Computed values

## Ag<sub>2</sub>MnF<sub>6</sub> (P-3m1, #164)
r2SCAN results
net spin moment: 0.0 μB/atom

## perovskite-type RbNbO3 (Amm2)
r2SCAN results
heat of formation: -2.7 eV atom⁻¹

## BaSrTaMoO6 (P4/nmm)
r2SCAN results
heat of formation: -3.0 eV atom⁻¹

## Bi<sub>2</sub>ZnTiO<sub>6</sub> (P4mm, #99)
r2SCAN with spin-orbit coupling results
overall proportion of CBM spin polarization along one axis from r2SCAN: 50 %
r2SCAN VBM valley splitting: 0.000 meV

## CsLiSn<sub>2</sub>S<sub>5</sub> (P1, #1)
r2SCAN results
net spin moment: 0.0 μB/atom

## Co<sub>2</sub>F<sub>7</sub> (Cm, #8)
r2SCAN+U results
volume: 14 A^3/atom

## BaSrOI<sub>2</sub> (Ima2, #46)
r2SCAN+rVV10 results
theoretical density: 4.93 g cm⁻³
formation energy ΔE<sub>cp</sub> relative to the most competing phases: 27 meV/atom

## BaAc<sub>2</sub>SeF<sub>6</sub> (P-3m1, #164)
r2SCANh results
net spin moment: 0.0 μB/atom

## BaHgPb (P6<sub>3</sub>/mmc, #194)
r2SCAN results
theoretical density: 8.47 g cm⁻³
formation energy ΔE<sub>cp</sub> relative to the most competing phases: 10 meV/atom
E<sub>coh</sub> per atom: 2.41 eV atom⁻¹
DOS at E<sub>F</sub>: 0.07 per eV per atom

## SrFe<sub>2</sub>O<sub>6</sub> (P-31m, #162)
PBE results
net spin moment: 0.0 μB/atom

## Cs<sub>2</sub>Mo<sub>3</sub>As<sub>3</sub> (P-6m2, #187)
HSE06 results
calculated band-gap energy: 0.0 eV

## HfSn<sub>2</sub>O<sub>6</sub> (P2, #3)
r2SCAN results
heat of formation: -2.4 eV atom⁻¹